Formula	Case	Method	Remark	Result
bare Co(0001) surface	P atom (bonded to 3 Co of the surface) of reacted PCl3 (split into P (on Co) and 3 × Cl (on Co)), coverage 1.19 per nm²	r²SCAN ΔSCF on r²SCAN+rVV10 geometries	not checked against measurements; other products may be lower	XPS chemical shift of P 2p3/2 vs. P bonded to 3 Cl in PCl₃(g) (adsorbate-free surface work function added) -7.02 eV; phosphorus 2p3/2 chemical shift (initial-state part, relative to phosphorus bonded to 3 Cl in PCl₃ vapour, after adding the work function of the surface without adsorbates) -2.90 eV; final-state (FS) term of the P 2p3/2 CLS (ref. P bound to 3 Cl in PCl₃ gas, adsorbate-free surface WF added) -4.12 eV
non-crystalline SiO₂ carrying 4.1 fluorine atoms per nm² of surface	P atom (bonded to 3 O and C) of intact adsorbed BuPO3H2, coverage 0.69 per nm²	r²SCAN ΔSCF on r²SCAN+rVV10 geometries	not checked against measurements; one small patch, and a learned potential made the glass; the surface is metastable, as it has a lower form	core-level P 2p3/2 binding-energy shift (relative to P bonded to 3 O and C in gaseous BuPO3H2) 1.67 eV; initial-state part of the P 2p3/2 shift (relative to P bonded to 3 O and C in gaseous BuPO3H2) 2.59 eV; final-state (screening) part of the P 2p3/2 shift (relative to P bonded to 3 O and C in gaseous BuPO3H2) -0.92 eV